First-principles data

When wurtzite GaN with Y on 50% of the cation sites (stress-free, one quasi-random Ga24Y24N48 cell) is calculated with LDA (remark: not checked against measurements), the longitudinal sound velocity v_33^D is 6.11 km/s.
When wz-GaN:Sr,Sn with 4.17% Sr and 4.17% Sn as percentages of all cation sites (fully relaxed, single Ga44Sr2Sn2N48 SQS) is calculated with r2SCAN (remark: not checked against measurements), the longitudinal sound velocity v_33^D is 7.66 km/s.
When wz-GaN:Mg,Sn with 8.33% Mg and 8.33% Sn as percentages of all cation sites (fully relaxed, single Ga40Mg4Sn4N48 SQS) is calculated with PBEsol (remark: not checked against measurements), the longitudinal sound velocity v_33^D is 7.59 km/s.
When wz-GaN:Zn,Nb with 8.33% Zn and 4.17% Nb as percentages of all cation sites (fully relaxed, single Ga42Zn4Nb2N48 SQS) is calculated with LDA (remark: not checked against measurements), the longitudinal sound velocity v_33^D is 7.80 km/s.
We ran r2SCAN on wz-GaN:Zn,Ti with 8.33% Zn and 8.33% Ti as percentages of all cation sites (fully relaxed, single Ga40Zn4Ti4N48 SQS) (remark: not checked against measurements) and found that its longitudinal sound velocity v_33^D is 7.81 km/s.
We ran LDA on w-Al0.67Sc0.33N:B with B at 8.33% of cation sites ((0001) thin film under -2% biaxial strain, one quasirandom Al28Sc16B4N48 supercell) (remark: not checked against measurements) and found that its longitudinal sound velocity v_33^D is 7.98 km/s.
We ran LDA on wurtzite Al0.67Sc0.33N with Hf on 2.08% of the cation sites and C on 2.08% of the anion sites (fully relaxed, single Al31Sc16HfCN47 SQS) and found that its longitudinal sound velocity v_33^D is 8.24 km/s.
When wurtzite GaN with Ca on 12.5% of the cation sites and Ti on 12.5% of the cation sites (stress-free, one quasi-random Ga36Ca6Ti6N48 cell) is calculated with r2SCAN (remark: not checked against measurements), the longitudinal sound velocity v_33^D is 7.31 km/s.